First-principles data

compound, space group, functional, net moment [μB/atom]
FeCo4Pt, No. 191, LDA+SOC, 1.58